First-principles data

- ordered Zn2NBr0.5I0.5 [R-3m, no. 166]: PET-MAD-S 1.6 (machine-learned potential) B_0 96 GPa
- Ga3BP3Sb [Amm2, no. 38]: PBEsol B_0 86 GPa
- HfMoS3Te [P3m1]: rVV10 B_0 42 GPa
- Fr4K2I5Br [C2/m]: PBEsol B_0 11 GPa
- Al3BAs2P2 [Fmm2, no. 42]: PBEsol B_0 92 GPa
- CsRbKBi [F-43m]: PET-MAD-S 1.6+D3(BJ) (machine-learned potential) B_0 14 GPa
- ordered Lu2Se1.5S1.5 [Pmc21, no. 26]: PET-OMat-S (machine-learned potential) B_0 68 GPa
- Cu2HfSTe2 [C2/m, no. 12]: PBEsol B_0 53 GPa
- VPtS3Se [P3m1, no. 156]: rVV10 B_0 45 GPa
- cesium hexafluorotantalate(V) [Fm-3m, no. 225]: PBEsol+D3(BJ)-ATM B_0 13 GPa
- SiSbTe3 [P21/m, no. 11]: rVV10 B_0 31 GPa
- Sc3Hf2ZrP6 [C2/m, no. 12]: MACE-MPA-0 (machine-learned potential) B_0 111 GPa
- AuMn2Zn [I-4m2, no. 119]: MACE-MPA-0 (machine-learned potential) (remark: not the ground state) B_0 99 GPa
- TaAlC2 [P4/mmm, no. 123]: SevenNet-0 (machine-learned potential) B_0 221 GPa
- Na2HgGeSSe3 [Cm, no. 8]: PBEsol B_0 28 GPa
- Na2PbSnCl6 [R3, no. 146]: PBEsol B_0 20 GPa
- GaBrI2 [P-1, no. 2]: rVV10 B_0 11 GPa
- BeCuSn2As4 [I-42m, no. 121]: PBEsol B_0 68 GPa
- IrPdNi2Si2 [P4mm, no. 99]: HSE06 B_0 239 GPa
- Cu2HgGeS2Se2 [Fmm2, no. 42]: PBEsol B_0 72 GPa
- PtIrAl2 [I-4m2, no. 119]: PBEsol B_0 216 GPa
- Cu6SnWSe4S4 [Imm2]: PET-MAD-S 1.6 (machine-learned potential) B_0 56 GPa
- Co6Zn3Si2Ge [Cmmm]: MACE-MPA-0 (machine-learned potential) B_0 184 GPa
- NbIrNiZn [I-4m2, no. 119]: PBEsol B_0 232 GPa